* Mg16TcSb7N24 (Pm): r2SCANh (remark: the magnetic order is undecided) largest atomic magnetic moment 0.91 Bohr magnetons, volume magnetization μ0M 0.04 T
* Mn2AsTe (I-42d, #122): DFT-r2SCAN largest atomic magnetic moment 4.16 Bohr magnetons, volume magnetization μ0M 0.96 T, Fermi-level spin polarization magnitude 100 %, energy gain of the FM state over the most stable alternative spin configuration 28 meV per magnetic atom
* Th8Co5Si9 (Amm2): DFT-r2SCAN (remark: the magnetic order is undecided) largest atomic magnetic moment 0.27 Bohr magnetons, volume magnetization μ0M 0.00 T, Fermi-level spin polarization magnitude 3 %, energy gain of the FM state over the most stable alternative spin configuration -0.4 meV per magnetic atom
* PdRuF6 (R-3): DFT-r2SCAN (remark: the magnetic order is undecided) largest atomic magnetic moment 1.34 Bohr magnetons, volume magnetization μ0M 0.00 T